crystal, symmetry, functional, complexity factor of the holes in HSE06, "hole mass in HSE06, in the lightest direction [mₑ]", "hole mass in HSE06, in the heaviest direction [mₑ]", "least vertical distance from the holes' band to the next, near its edge, in HSE06 [eV]", assured complexity factor of the holes in HSE06, assured density-of-states mass of the holes in HSE06 [mₑ]
cubic indium phosphide, #216, HSE06, 2.1, 0.54, 0.54, 0.00, 2.1, 0.88
orthorhombic strontium zirconium selenide (SrZrSe3), #62, HSE06, 1.1, 0.26, 1.08, 0.14, 1.1, 0.43
tetragonal AgIn3As2Se2, #115, HSE06, 0.6, 0.53, 0.82, 0.08, 0.6, 0.45
ScNbN2, P63/mmc, HSE06, 2.2, 0.06, 1.25, 0.64, 2.2, 0.15